First-principles data

Q: What does PBEsol give for Ni2In2Bi (space group P3m1)?
A: The average DOS within approximately ±0.4 eV of the Fermi level is 0.505 states/eV per atom.

Task: estimate the HSE06 result for the neutral Sc vacancy (V_Sc) (14-fold site) in AlZn3Sc4 (space group R-3m) (32-atom simulation cell).
Answer: average DOS within approximately ±0.4 eV of the Fermi level 0.545 states/eV per atom

Q: What does r2SCAN+rVV10 give for a Pb-for-Sn substitution (Pb_Sn) in CrZnSnSe4 (space group Imma) (1 out of 4)?
A: The average DOS within approximately ±0.4 eV of the Fermi level is 0.279 states/eV per atom, the spin polarization near the Fermi level is 42.24 %, the total spin moment per cell is 12.05 μB and the largest atomic spin magnetic moment is 3.163 μB.

Q: What does PBEsol give for AuPd3Ca (space group Imma)?
A: The average DOS within approximately ±0.4 eV of the Fermi level is 0.572 states/eV per atom.

Task: estimate the LAK result for Ta7Nb5Cr4 (space group P-43m).
Answer: average DOS within approximately ±0.4 eV of the Fermi level 1.204 states/eV per atom

Q: What does mTASK give for the neutral Ir vacancy (V_Ir) in IrTa2B2 (space group P4/mbm) (30-atom simulation cell)?
A: The average DOS within approximately ±0.4 eV of the Fermi level is 0.386 states/eV per atom.

Task: estimate the SCAN+rVV10 result for an In-for-Au substitution (In_Au) in ZnAu2Pt (space group P4/mmm) (1 out of 16).
Answer: average DOS within approximately ±0.4 eV of the Fermi level 0.201 states/eV per atom

Task: estimate the r2SCAN result for the neutral Te vacancy (V_Te) (3-fold site) in Hf3PTe3 (space group P21/m) (28-atom simulation cell).
Answer: average DOS within approximately ±0.4 eV of the Fermi level 0.399 states/eV per atom

Q: What does r2SCAN+rVV10 give for Pd substituting for Ni in LaNiP (space group P63/mmc) (1 in 12)?
A: The average DOS within approximately ±0.4 eV of the Fermi level is 0.496 states/eV per atom.

Task: estimate the TM result for the neutral Mo vacancy (V_Mo) in MoW2Nb2Ta (space group Amm2) (24-atom simulation cell).
Answer: average DOS within approximately ±0.4 eV of the Fermi level 0.835 states/eV per atom

Q: What does LDA give for a Cu-for-Ir substitution (Cu_Ir) (site 2 of 2) in Ir6MoV (space group P-6m2) (16.7% Cu substitution)?
A: The average DOS within approximately ±0.4 eV of the Fermi level is 0.718 states/eV per atom.

Q: What does r2SCAN+SOC give for a Pd-for-Ta substitution (Pd_Ta) in GaTa2C MAX phase (1 out of 16)?
A: The average DOS within approximately ±0.4 eV of the Fermi level is 0.354 states/eV per atom.